formula; case; functional; remark; participation of the named motion in the band [%]
β-Si3N4(0001) with 6.0 NH2 and 6.0 NH per nm²; "band of the Si-N stretch of NH2 bonded to Hf and Si (mixed with the motion of the slab's own bonds; symmetric Si-N stretch of N bonded to Hf and two Si; 5 modes per cell) at the reacting site after the step N-HfCl2(NH2)* + NH3 → N-HfCl(NH2)2* + HCl (earlier: HfCl4 binds at N-H and loses Cl as HCl, then NH3 replaces the grafted group's Cl with NH2, releasing HCl), 1.5 nm² cell"; r2SCAN+rVV10; "the product may have lower forms; less sure, as it couples to atoms that were held"; 50
SiO2(101) (α-cristobalite, 4.9 single silanols/nm²); "band of the bend of SiH bonded to two N and O (the higher in wavenumber of 2 such; one mode per cell) at the reacting site after the step Hf-O-H* + SiH(NMe2)3 → Hf-O-SiH(NMe2)2* + HNMe2 (earlier: HfCl4 binds at O-H and loses Cl as HCl, then H2O replaces the grafted group's Cl with OH, releasing HCl (three times)), 1.6 nm² supercell"; r2SCAN+rVV10; the product may have lower forms; 70